Calculations on thallium bismuth oxide (TlBiO4) (Cmmm) with r2SCANh (remark: doubtful: the cells may differ in a second way, such as a distortion that only some of them made, so their differences needn't come from the stated change) yield a volume of 14.1 Å³ per atom.
Calculations on ZrPtSSe3 (Pm) with r2SCAN+D3(BJ) yield a lowest optical phonon at the zone centre (negative if imaginary) of 80.32 cm⁻¹.
Calculations on Ga5Al2As4Sb3 (R3m) (-1.5% biaxial strain in the (10-10) plane, other dimensions held) with PBEsol yield an energy relative to the unstrained cell of 5.272 meV/atom and a mean in-plane stress, positive in tension of -2.334 GPa.
With AM05, we obtain for LaIrGa3 (I4mm) a density of states within about 0.2 eV of the Fermi level of 0.589 states/eV per atom.
With WC, we obtain for Ti2VAlC2 (P3m1) (remark: doubtful: it includes the strain energy of another functional's geometry) an energy of formation of -0.75 eV per atom.
Calculations on Ca2SbH (P4/nmm) with LDA yield a calculated smallest direct gap of 1.006 eV.
With r²SCAN, we obtain for Ga2AlBN4 (P-42m) a mean electron mass of 0.29 electron masses.
Calculations on rubidium magnesium thorium selenide (Rb2MgThSe4) (P2/m) with PET-OMat-S (machine-learned potential) (remark: without LO-TO splitting) yield a top optical phonon of 213 cm⁻¹.